1. elementary step HCN* → CH* + N* on N-covered Ru(0001) with 5.9 preadsorbed N atoms per nm², 1.02 nm² surface supercell: harmonic transition-state theory on rev-vdW-DF2 (remark: this method missed its lab check on clean surfaces' barriers; the barrier may be too high, as the path starts above the reactants' lowest state; any barrier to entering the layer is left out) log10 of the probability of reaction per impinging gas molecule at 300 °C, provided the layer does not block it -3.6
2. organosilicate glass (SiCOH) with 25% of its bridges as Si-CH2-Si (Si32C16O48H32 model), one triplet O2 molecule, at the bottleneck of a single glass model, ring made of 8 Si, 2 C and 6 O, centered 2.11 Å from the nearest atom of the undeformed glass, closest gas–glass pair O–H at 2.23 Å: rev-vdW-DF2 on r2SCAN+rVV10 geometries (remark: not checked against measurements; the glass is a bond-switching model; the search can miss sites where the gas takes an electron or reacts) permeation energy barrier ΔE<sub>perm</sub> (top of the easiest pathway through the glass, with the free gas as zero) 0.71 eV, E<sub>TS</sub> − E<sub>min</sub> for diffusion (TS: highest point of the easiest path through the glass, min: lowest-energy site) 0.98 eV
3. amorphous In-Ga-Zn-O (In:Ga:Zn = 4:2:3), O atom (bonded to 2 In and 1 Zn; 2.99 Å from the defect) at an O vacancy holding one H (charge -1; as H on metal; the missing O was bonded to 1 In, 1 Ga and 2 Zn; nearest metals In at 1.4 Å, In at 2.1 Å, In at 2.1 Å, Zn at 3.0 Å and Ga at 3.4 Å): r²SCAN (remark: not checked against measurements; a learned potential made the glass; metals trap two of the electrons, and in HSE06 such forms are almost never as stable as charge +1; without the cell's charged background, about 0.2 eV higher per unit of positive charge; with the core hole its sign may differ) initial-state contribution to the O 1s binding energy shift from the average over O atoms in the defect-free film -0.33 eV, initial-state chemical shift of the O 1s XPS binding energy from the same atom's defect-free value -0.04 eV
4. Fe–Ru pair (neutral atoms, isolated), most stable electronic state found, E = 0 for the dissociated atoms: scalar-relativistic LDA (remark: not checked against measurements) pair potential V(r) at r = 1.2 Å 29.66 eV, pair potential V(r) at r = 1.3 Å 14.36 eV, pair potential V(r) at r = 1.4 Å 5.542 eV, pair potential V(r) at r = 1.5 Å 0.660 eV, pair potential V(r) at r = 1.6 Å -1.933 eV, pair potential V(r) at r = 1.8 Å -4.487 eV
5. the gas-phase dissociation PMe2(iPr) → PMe(iPr) + CH3: ωB97M-V//ωB97X-D3(BJ) (remark: not checked against measurements) bond dissociation energy at 0 K 3.19 eV
6. amorphous In-Ga-Zn-O (In:Ga:Zn = 5:1:6), O atom (bonded to 2 In and 1 Zn; to 2 In and 2 Zn without the defect; 2.92 Å from the defect) at an O vacancy holding two H (charge +2; as one H on metal and a hydroxyl; the missing O was bonded to 2 In and 1 Ga; nearest metals Ga at 1.7 Å, In at 2.1 Å, Zn at 3.2 Å, In at 3.3 Å and Zn at 3.4 Å): LAK on r2SCAN geometries (remark: such values missed their lab check; a learned potential made the glass) NQCC C_Q for ¹⁷O 3.77 MHz
7. [AlMe2(OiPr)]2 adsorbed on hydroxylated α-Al2O3(0001), with 15.3 bridging OH per nm², associative (non-dissociative) adsorption at 0.73 nm⁻²: r2SCAN+rVV10 (remark: not checked against measurements) E<sub>ads</sub> (negative for stable adsorption) -0.91 eV
8. clean Si(001)-2×1, band of the symmetric C-H stretch of CH3 bonded to Si (one mode per cell) at the reacting site after the step SiH3CH3(g) → SiH2CH3* + H* (at the two atoms of one dimer (bare Si and bare Ge)), 2.4 nm² cell: rev-vdW-DF2 (remark: the product may have lower forms) ω<sub>harm</sub> 2928 cm^-1
9. N interstitial at the (011) twin boundary in MnP-type NiSi, area per solute atom of 0.66 nm²: r²SCAN (remark: not checked against measurements) segregation energy at the most stable site, relative to an interstitial site in bulk NiSi (negative = favourable) -0.25 eV
10. β-Si<sub>3</sub>N<sub>4</sub>(0001) surface with 6.0 NH<sub>2</sub> and 6.0 NH groups per nm², C atom (in C2H9N2Si; bonded to 3 H and N; one of 2 alike) of the adsorbed product of the step N-SiH(NMe2)2* + NH3 → N-SiH(NH2)(NMe2)* + HNMe2 (earlier: SiH(NMe2)3 binds at N-H and loses NMe2 as HNMe2), surface concentration Γ = 0.67 nm⁻²: HSE06 ΔSCF on r2SCAN+rVV10 geometries (remark: not checked against measurements; the product may have lower forms) ΔE<sub>B</sub>(C 1s) relative to gas-phase 3DMAS (C bound to 3 H and N) -1.13 eV
11. bare monoclinic ZrO2(-111), surface Zr atom (bonded to 7 O; 1.4 Å below the surface's top heavy atom; one of 3 alike): r2SCAN+rVV10 length of the shortest zirconium–oxygen bond 1.98 Å, largest bond length d(Zr–O) 2.34 Å
12. the gas-phase reaction RuO4 + Si(NH2)(OSiH3)3 → RuO3(OSi(OSiH3)3)(NH2), second reactant: a molecular model of an amino group on oxide; surface modeled: silicon oxynitride: PBE0-D3(BJ) on a saddle from the learned potential OrbMol-v2 (remark: not checked against measurements; DFT didn't confirm this saddle) transition-state energy without ZPE or thermal corrections vs. the free reactants (singlet route, step 1 of 2) 14.6 kJ mol⁻¹